First-principles data

crystal	case	method	remark	result
zinc-blende GaAs	carbon substituting for gallium, charge 0, 1 unpaired e⁻, defect conc. 1E20/cm³	HSE06 (partly with r²SCAN force constants) + T-matrix and Boltzmann transport	the same calculation in r2SCAN missed its lab check; leaves out scattering by the defect's spin or reorientation; the change in the bonds probably reaches beyond the atoms calculated; from a small supercell, whose images affect the defect strongly	mean phonon-defect scattering rate at 0.5 THz (mass perturbation only) 0.0070 ns⁻¹; mean phonon-defect scattering rate at 1 THz (mass perturbation only) 0.12 ns⁻¹; mean phonon-defect scattering rate at 1.5 THz (mass perturbation only) 0.73 ns⁻¹; mean phonon-defect scattering rate at 2 THz (mass perturbation only) 4.0 ns⁻¹; mean phonon-defect scattering rate at 3 THz (mass perturbation only) 35 ns⁻¹; mean phonon-defect scattering rate at 4 THz (mass perturbation only) 13 ns⁻¹
single C dopant replacing a host atom 4.4 Å under the Ir(111) surface	relaxed C position: off-site	RPBE on rescaled rev-vdW-DF2 geometries	the same calculation in rev-vdW-DF2 missed its lab check on pure metals	reaction energy for C substitution on the Ir site, consuming CH4(g) and producing 2 H2(g) and Ir(s) 4.61 eV
amorphous Ga-Zn oxide (Ga:Zn = 1:2)	Ga atom (neighbours O at 1.87, 1.92 and 2.02 Å; H at 1.55 Å; nearest metal Zn at 2.82 Å; 1.55 Å from the defect) at an O vacancy holding one H (charge +1; as H on metal; the missing O was bonded to 2 Ga and 1 Zn; nearest metals Ga at 1.7 Å, Zn at 2.9 Å, Ga at 3.0 Å, Zn at 3.4 Å and Zn at 3.4 Å)	HSE06 ΔSCF on r²SCAN geometries	not checked against measurements; a learned potential made the glass; without the cell's charged background, about 0.2 eV higher per unit of positive charge	ΔE_B(Ga 2p) with respect to the pristine-film Ga average 0.21 eV
gaseous SnOCl2	name: dichlorooxotin	ωB97X-D3(BJ)	-	ZPE 0.129 eV
the gas-phase addition RuO4 + CH3OH → RuO2(OHCH2O)(OH)	-	ωB97X-D3(BJ)	-	Hirshfeld charge of the ruthenium atom in the product 0.88 e; Hirshfeld charge of the carbon atom in the product 0.06 e
gas-phase dissociation SiMe3(OAc) → SiMe3 + OAc	-	r²SCAN-D4//ωB97X-D3(BJ)	not checked against measurements	BDE at 0 K 4.79 eV
a-InGaZnO4 model prepared by cooling at 270 K/ps	O atom (of a hydroxyl; neighbours Ga at 2.05 Å (which has 5 O), Ga at 2.10 Å (5 O), Zn at 2.18 Å (4 O); H at 0.966 Å; 0.97 Å from the defect) at interstitial H (charge -1; as a hydroxyl; nearest metals Ga at 2.5 Å, Ga at 2.6 Å, Zn at 2.6 Å, Ga at 2.8 Å and Zn at 2.9 Å)	HSE06 on r²SCAN geometries	such values missed their lab check; a learned potential made the glass; it may ionize in a larger cell; metals trap two of the electrons, and in HSE06 such forms are almost never as stable as charge +1	C_Q (e²qQ/h) of ¹⁷O -6.73 MHz; electric field gradient asymmetry parameter 0.60
CH3C(N)(O)N adsorbed on the Cu(111) surface	-	rev-vdW-DF2	-	d(C–O) in the adsorbate 1.44 angstrom
amorphous oxide with a metal composition of In:Ga:Zn = 1:1:2	Zn atom (neighbours O at 1.91, 1.98 and 2.05 Å; nearest metal In at 3.00 Å; 2.16 Å from the defect) at an O vacancy holding one H (charge 0; as H on metal; the missing O was bonded to 1 In and 2 Zn; nearest metals In at 1.6 Å, Zn at 2.2 Å, Zn at 2.4 Å, Zn at 3.1 Å and Ga at 3.4 Å)	r²SCAN	a learned potential made the glass; it may ionize in a larger cell; this form is never the stable one in HSE06	s-orbital spin population in the atom's PAW sphere 0.020 electrons; on-site p spin magnetisation within the PAW radius 0.020 electrons; d-projected spin population within the atomic PAW sphere 0.011 electrons
periodic (101) heterostructure of rutile-structured TiO2 and GeO2	m = 1 and n = 1 cation layers, stress σ = 0, SG P21/c, parent rutile basis	PBEsol on r²SCAN+rVV10 geometries	not checked against measurements	average oxygen Born charge along a -2.61 e; average Born effective charge of O along the b axis -2.62 e; mean oxygen Born dynamical charge along c -2.98 e
formation of IrH3(CO)3 from IrH(CO)3 and H2 by gas-phase oxidative addition	-	transition-state theory with Eckart tunneling on r²SCAN-D4//ωB97X-D3(BJ)	the same calculation in ωB97M-V missed its lab check on rates; may be far slower at low pressure	log₁₀ of the second-order rate constant (cm³ molecule⁻¹ s⁻¹) in the infinite-pressure limit at 100 °C -10.4; log₁₀ of the second-order rate constant (cm³ molecule⁻¹ s⁻¹) in the infinite-pressure limit at 200 °C -10.4; log₁₀ of the second-order rate constant (cm³ molecule⁻¹ s⁻¹) in the infinite-pressure limit at 300 °C -10.3; log₁₀ of the second-order rate constant (cm³ molecule⁻¹ s⁻¹) in the infinite-pressure limit at 400 °C -10.3
the gas-phase dissociation BBr3(SMe2) → BBr3 + Me2S	-	PBE0-D3(BJ)//ωB97X-D3(BJ)	not checked against measurements	BDE at 0 K 0.92 eV
WCl6/m-HfO2(-111) adsorption system, fluorinated surface with 18.3 fluorine atoms/nm²	undissociated, 0.76 molecules/nm²	r²SCAN+rVV10	the surface is metastable, as it has a lower form	surface deformation energy 0.03 eV; adsorbate deformation energy 0.01 eV; adsorbate-surface interaction energy relative to the deformed fragments -0.57 eV; nonlocal vdW term of the adsorption energy -0.42 eV
an O vacancy near the interface of amorphous Al2O3 on amorphous SiO2	2.6 Å into the amorphous Al2O3 from interface 1, at a site bonded to 3 Al	TASK	one site in one model; the same calculation in HSE06 missed its lab check	+1/0 CTL referenced to the VBM of amorphous Al2O3 3.44 eV
pair of neutral Kr and Tc atoms in vacuum	ΔE = E_pair − ΣE_atom, lowest electronic state identified	scalar-relativistic r²SCAN	not checked against measurements; r2SCAN's free Tc atom has a configuration that isn't the lowest in CCSD(T)	interaction energy at a separation of 1.6 Å 16.14 eV; interaction energy at a separation of 1.8 Å 7.426 eV; interaction energy at a separation of 2 Å 3.686 eV; interaction energy at a separation of 2.2 Å 1.814 eV; interaction energy at a separation of 2.4 Å 0.851 eV; interaction energy at a separation of 2.6 Å 0.399 eV
N-doped amorphous In-Zn-O (one N_O, In:Zn = 2:1)	on O site, pre-defect bond distances 1.98 Å to Zn and 2.12/2.12/2.59 Å to In	HSE	a learned potential made the glass; not checked against measurements, and a related check on crystals missed; the RPA puts such levels lower in energy; one site in one model	(+/−) charge transition level below the CBM 0.51 eV
a-Al2O3 between two TiN(001) contacts (5.2 extra O/nm²)	Ti atom (bonded to 1 O at 1.90 Å and 6 N at 2.10 to 2.35 Å; bonded to the added O; 4.3 Å into the electrode from the electrode's outer plane) at interstitial O (3.2 Å into the electrode from the electrode's outer plane) in a stack	LAK ΔSCF on r²SCAN geometries	atoms' shifts narrowly missed their lab check; one small model of the interface; the stack has a lower, rebuilt form	E_B(Ti 2p3/2) relative to E_F, calibrated to one measured peak 455.19 eV; Ti 2p core-level shift relative to the mean binding energy inside the defect-free electrode 0.27 eV
one Ir atom adsorbed on (2×1)-O/W(110) with 1/2 ML O at 3-fold hollow sites	-	r²SCAN+rVV10	this method missed its lab check on metal adatoms	atomic adsorption energy with respect to the isolated atom (negative means binding) -6.795 eV
the reaction Ru(chd)(CO)2* → Ru(CO)2* + chd* on Ru(10-11)	chd: 1,3-cyclohexadiene	optB88-vdW//rev-vdW-DF2	this method puts whole depositions too far uphill	reaction energy E_rxn, non-interacting separate adsorbates -0.34 eV
wurtzite GaN(0001) sandwiched between short-circuited W-terminated WN(0001) electrodes	8 cation planes thick, NiAs-type WN strained to fit the film, single domain, at the interface that the polarization points away from	r²SCAN+rVV10	not checked against measurements; an interface reacted	interfacial N–W contact density (N in the film, W in the electrode) 26.6 per nm²; d_min(N_film–W_electrode) 2.16 angstrom; average length of interfacial contacts between N atoms of the film and W atoms of the electrode 2.41 angstrom; interfacial Ga–W contact density (Ga in the film, W in the electrode) 22.8 per nm²; d_min(Ga_film–W_electrode) 2.82 angstrom; average length of interfacial contacts between Ga atoms of the film and W atoms of the electrode 3.02 angstrom
gaseous VO(OMe)3⁻	doublet, anion of: trimethoxooxovanadium	ωB97X-D3(BJ)	-	minimum V–O distance between central atom and ligand 1.605 angstrom; longest center-to-ligand V–O distance 1.880 angstrom; θ_min(O–V–O) 98 degrees; largest O–V–O bond angle 118 degrees
amorphous In-Ga-Zn oxide (In:Ga:Zn = 2:3:1)	In atom (neighbours O at 2.13, 2.13, 2.14, 2.17 and 2.19 Å; nearest metal In at 3.22 Å; 4.53 Å from the defect) at an O vacancy (charge +1; the missing O was bonded to 2 Ga and 1 Zn; nearest metals Ga at 1.8 Å, Zn at 2.0 Å, In at 2.5 Å, Ga at 3.0 Å and Zn at 3.2 Å)	r²SCAN	a learned potential made the glass; it may ionize in a larger cell; this form is never the stable one in HSE06	s-orbital spin population in the atom's PAW sphere 0.006 electrons; on-site p spin magnetisation within the PAW radius 0.002 electrons; d-projected spin population within the atomic PAW sphere 0.001 electrons
initially bare Si(100), with buckled dimers (p(2×2)), then modified (added F: 16.9 per nm²)	recoil ejection of SiF3 from the surface, kick along the outward normal to the group SiF3 as a whole, which has 1 Si-Si bond to the surface and whose Si lies 0.67 Å below the highest atom, 1.18 nm² cell at 0 K, one trajectory after a recoil of 4.183 eV	r²SCAN molecular dynamics	-	largest force drawing SiF3 back toward the surface 2.34 eV/Å; height gain of the SiF3 at peak restoring force 0.84 angstrom; polar ejection angle θ of SiF3 at the moment of escape 8 degrees; surface-parallel component of the SiF3 translational energy at escape 0.01 eV; ro-vibrational KE of SiF3 upon detachment from the surface 0.02 eV; instantaneous kinetic energy of the substrate atoms as the SiF3 breaks clear 0.61 eV
lithium interstitial in amorphous Al2SiO5	total cell charge 0, mean over cells of the lowest-energy site	r²SCAN	this method missed its lab check; a learned potential made the glass; charge or spin leaves the guest in some cells	separation of the lithium atom from its closest neighbor 1.96 angstrom